Mg2N2Sr in P-3m1 by HSE06 hybrid DFT -> calculated band gap 2.8 eV
Pb2HfZrO6 in P4/mmm by MACE-MPA-0 (machine-learned potential) (remark: without LO-TO splitting) -> top optical phonon 740 cm⁻¹
W2Se3Te in P3m1, -3% uniaxial strain along [11-20], other dimensions held by GLLB-SC -> calculated band gap 1.3 eV
ordered Ge0.75Sn0.25 in P-6m2 by GFN1-xTB (tight binding) -> volume 26 Å³ per atom
CO8SiSn2 in C2, (100)-plane biaxial strain: +2% by PBEsol+D3(BJ) -> calculated band gap 2.4 eV
Ruddlesden-Popper dibarium stannate in I4/mmm, (001)-plane biaxial strain: -3.6% by CHGNet 0.3.0+D3(BJ) (machine-learned potential) -> energy relative to the unstrained cell 25.19 meV/atom, mean in-plane stress, positive in tension -7.609 GPa
BiSbSe3, sheet by GGA-PBEsol -> lattice constant a 4.048 Å, mean distance to the nearest neighbour 2.844 Å, height between the outermost atoms 6.917 Å, shortest distance from Sb to its first shell of neighbours 2.788 Å, longest distance from Sb to its first shell of neighbours 2.975 Å
Ag4InMg3 in R-3m by SevenNet-l3i5 (machine-learned potential) -> volume 19 Å³ per atom